Calculated properties

We ran hybrid DFT (HSE06) on interstitial H near the interface of SiO2 on the polar faces of 4H-SiC (1.6 Å into the amorphous SiO2 from interface 1, the Si face, (0001), of 4H-SiC against SiO2, bonded to 1 O at charge +1, bonded to 1 Si at charge -1) (remark: one site in one model; one charge is only metastable; the H stays a proton, with its electrons on the stack's own atoms; this method missed its lab check) and found that its Fermi level above the 4H-SiC VBM at which charge states +1 and 0 have equal formation energy is 3.28 eV, its +1/0 ionization level below the CBM of 4H-SiC is -0.14 eV, its E_t − E_v (+1/0), a-SiO2 is 5.52 eV and its (+1/0) charge transition level below the CBM of amorphous SiO2 is 1.95 eV.